Simulation summary

r2SCAN meta-GGA gives Sr4Ir3O10 (space group P21/c) (remark: the magnetic order is undecided) a largest atomic magnetic moment of 0.20 μ_B, a saturation magnetic polarisation J_s of 0.05 T, a modulus of the electron spin polarization P(E_F) of 92 % and an energy of the lowest non-ferromagnetic order relative to the ferromagnetic state of 2 meV per magnetic atom.